First-principles data

| Formula | Space group | Functional | Bulk modulus [GPa] |
|---|---|---|---|
| Co2Cd4TlLi2NaS8 | P-3m1 | r²SCAN | 50 |